Calculated properties

ordered Ta0.2Nb0.8W (P4/mmm), neutral V_{W} defect (site 2 of 3), 40-atom cell by DFT-PBEsol -> density of states within about 0.4 eV of the Fermi level 0.747 states/eV per atom
Ti2Te3 (R-3) by MS0 -> density of states within about 0.4 eV of the Fermi level 0.674 states/eV per atom
V4Ni5 (I4/mmm) by N12 -> density of states within about 0.4 eV of the Fermi level 1.208 states/eV per atom
Fe5Al8 (I-43m), Ga_{Al} defect (12-fold site), 1 in 16 by OFR2 -> density of states within about 0.4 eV of the Fermi level 0.436 states/eV per atom, spin polarisation near the Fermi level -42.75 %, net spin moment of the cell 15.86 μB, largest spin moment on one atom 2.003 μB
Hf4BC3 (Pm-3m) by DFT (r2SCAN) -> density of states within about 0.4 eV of the Fermi level 0.247 states/eV per atom
PtNi5Al6 (Cmmm), neutral C_{i} defect, 36-atom cell by MS-PBEl -> density of states within about 0.4 eV of the Fermi level 0.362 states/eV per atom
Mg2TiPd9 (P4/mmm), neutral Pd_{Mg} defect, 48-atom cell by TM -> density of states within about 0.4 eV of the Fermi level 0.849 states/eV per atom
Au4Cu3Zn (C2/m) by DFT (r2SCAN) -> density of states within about 0.4 eV of the Fermi level 0.300 states/eV per atom
Y6P5As (C2/m), neutral Ar interstitial, 36-atom cell by SCAN+rVV10 -> density of states within about 0.4 eV of the Fermi level 0.079 states/eV per atom
Mg2YSi2 (P4/mmm), neutral Si-on-Mg antisite (site 2 of 2), 30-atom cell by DFT-PBEsol -> density of states within about 0.4 eV of the Fermi level 0.389 states/eV per atom
SrMg6La5 (Immm) by r2SCAN+SOC -> density of states within about 0.4 eV of the Fermi level 1.001 states/eV per atom
SrAgSi (P6_3/mmc), Ca_{Sr} defect, 1 in 8 by DFT (r2SCAN) -> density of states within about 0.4 eV of the Fermi level 0.669 states/eV per atom
Hf3Sn2Se5Te5 (P1), neutral V_{Hf} defect (site 3 of 3), 30-atom cell by rVV10 (remark: doubtful: the cell, or its vacuum, may be too small for this result) -> density of states within about 0.4 eV of the Fermi level 0.410 states/eV per atom
Mg2YPd (Cmcm), Cu_{Pd} defect, 1 in 6 by DFT-PBEsol -> density of states within about 0.4 eV of the Fermi level 0.572 states/eV per atom
La2Ru2Ga (C2/c) by hybrid DFT (HSE06) -> density of states within about 0.4 eV of the Fermi level 0.383 states/eV per atom
HfZrInAl (P4mm), Cd_{In} defect, 1 in 8 by DFT (r2SCAN) -> density of states within about 0.4 eV of the Fermi level 0.626 states/eV per atom
Nb5Se4 (I4/m) by GFN1-xTB (tight binding) -> density of states within about 0.4 eV of the Fermi level 1.452 states/eV per atom
Ca3Ag8Ga (Cm), neutral Ga_{Ca} defect (next to 12 Ag and 4 Ca), 36-atom cell by DFT (LDA) -> density of states within about 0.4 eV of the Fermi level 0.422 states/eV per atom
TiAl3-type TaPd3, Re_{Pd} defect (site 2 of 2), 6.67% Re by DFT-PBEsol -> density of states within about 0.4 eV of the Fermi level 0.568 states/eV per atom
MnFe2Ni (P3m1), neutral Mn vacancy, 36-atom cell by DFT-PBEsol (remark: doubtful) -> density of states within about 0.4 eV of the Fermi level 1.380 states/eV per atom, spin polarisation near the Fermi level -1.67 %, net spin moment of the cell 9.786 μB, largest spin moment on one atom 1.331 μB
Sc4BiTe2S (Pmmm) by OFR2 -> density of states within about 0.4 eV of the Fermi level 0.624 states/eV per atom
MoNbAs3 (C2/m), Si_{As} defect (next to 3 Mo and 1 Nb), 1 in 18 by HISS -> density of states within about 0.4 eV of the Fermi level 0.303 states/eV per atom
TiNbZn2 (P4/mmm), neutral V_{Zn} defect, 32-atom cell by hybrid DFT (HSE06) -> density of states within about 0.4 eV of the Fermi level 0.537 states/eV per atom
SrCuP (P-6m2), neutral He interstitial, 24-atom cell by DFT-PBEsol -> density of states within about 0.4 eV of the Fermi level 0.231 states/eV per atom